DFT results

## trigonal MoVTe4 (P-3m1), +2% biaxial strain in the (0001) plane, other dimensions held
hybrid DFT (HSE06) results
net magnetization: 0.17 μ_B/atom

## ScCo2Ga (Cmcm)
DFT-PBEsol results
net magnetization: 0.25 μ_B/atom
expt.: ScCo2Ga (Fm-3m): saturation moment per atom 0.125 μB (at 4.2 or 5 K)

## orthorhombic MnNF (Pmn2_1), at 4 GPa
LAK results
net magnetization: 0.00 μ_B/atom

## monoclinic Nb2CoAl4 (Cm), spins alternating (010) planes
DFT-PBEsol results
net magnetization: 0.00 μ_B/atom

## orthorhombic MnFeCo3Ni3 (Cccm), +2% biaxial strain in the (001) plane, other dimensions held
DFT-PBEsol results
net magnetization: 1.47 μ_B/atom

## trigonal Ta3Mn8Cd (P3m1)
GAM results
net magnetization: 0.61 μ_B/atom

## tetragonal Co3Ga (I4/mmm)
DFT-PBEsol results
net magnetization: 0.93 μ_B/atom

## trigonal Ce2GeCl2 (P-3m1), at 8 GPa
HSE06+D3(BJ) results
net magnetization: 0.40 μ_B/atom

## BaVO3 (Pm-3m), +3% uniaxial strain along [111]
DFT (LDA) results
remark: doubtful
net magnetization: 0.00 μ_B/atom

## hexagonal Mn4NiC2As (P-6m2), +1.6% biaxial strain in the (11-20) plane, other dimensions held
hybrid DFT (HSE06) results
net magnetization: 1.46 μ_B/atom

## L21 ZrCo2Ga, -2% biaxial strain in the (001) plane
DFT (LDA) results
net magnetization: 0.00 μ_B/atom

## rhodochrosite (manganous carbonate), +2% uniaxial strain along [0001]
hybrid DFT (HSE06) results
net magnetization: 0.00 μ_B/atom